First-principles data

## HfO2 (Pca21), Al on Hf's site next to Ta on Hf's site, charge +1, spin 1/2, about C1 symmetry, nucleus: O with 1 Al at 1.96 Å and 2 Hf at 2.04 to 2.17 Å, 2.4 Å from the atom with the most spin
r2SCAN on HSE06 geometries results
remark: the electron may be partly the host's own
¹⁷O quadrupole coupling constant: -2.11 MHz
Voronoi spin population of the atom: 0.184 electrons

## α-quartz SiO2, substitutional C impurity at the Si site adjacent to Li in an interstitial position, charge 0, spin 1/2, about C1 symmetry, nucleus: O with 1 C at 1.40 Å, 1 Si at 1.66 Å and 1 Li at 1.98 Å, 1.4 Å from the atom with the most spin
r2SCAN on HSE06 geometries results
¹⁷O quadrupole coupling constant: -8.95 MHz
Voronoi spin population of the atom: 0.068 electrons

## m-ZrO2, substitutional Cl impurity at the O site adjacent to H in an interstitial position, charge +1, spin 1/2, on the O site with 3 Zr at a mean 2.09 Å, about C1 symmetry, nucleus: O with 1 H at 0.97 Å and 3 Zr at 2.21 to 2.27 Å, 2.27 Å from the atom with the most spin
r2SCAN on HSE06 geometries results
remark: this charge is never the stable one
¹⁷O quadrupole coupling constant: -5.74 MHz
Voronoi spin population of the atom: 0.022 electrons

## corundum (Al2O3), substitutional F impurity at the O site adjacent to a substitutional Ge impurity at the Al site, charge +1, spin 1/2, about C1 symmetry, nucleus: O with 3 Al at 1.86 to 1.96 Å and 1 Ge at 1.91 Å, 1.91 Å from the atom with the most spin
r2SCAN on HSE06 geometries results
remark: this charge is never the stable one; the sign means little, as η is near 1
¹⁷O quadrupole coupling constant: -3.01 MHz

## HfZrO4 (#7), substitutional Sc impurity at the Hf site, polar orthorhombic phase, Hf and Zr in alternate (001) planes, charge +1, spin 1, about C1 symmetry, nucleus: O with 1 Sc at 2.15 Å, 1 Hf at 2.25 Å and 1 Zr at 2.27 Å, with the most spin, mean of 2 alike
r2SCAN on HSE06 geometries results
remark: a lower, rearranged state exists
¹⁷O quadrupole coupling constant: -11.8 MHz
Voronoi spin population of the atom: 0.716 electrons